clean TiN(100) versus amorphous SiO$_{2}$ with a surface OH density of 4.1 per nm², initial uptake of (1-ethyl-1,4-cyclohexadiene)(ethylbenzene)ruthenium after the inhibitor butanal (100 Pa; a full layer wherever it stays), precursor at 10 Pa | transition-state theory on optB88-vdW//r2SCAN+rVV10 (no better than guessing on published processes) (remark: r2SCAN+rVV10 missed its lab check on sticking probabilities; first steps on ideal surfaces, not a film's selectivity; one patch of a glass that a learned potential made; the reference surface relaxed to a lower form; the slab has a lower form; this approach missed its lab check on selectivity; uptake on SiO2 is rough; uptake on TiN(100) may be too low) | log10 of the uptake rate on TiN(100) over that on SiO$_{2}$ at 150 °C: -56.2